DFT results

TaV2Ir3Rh3Zn3 in Imm2 by r²SCAN -> average distance between V and its 12 nearest neighbours 2.698 Å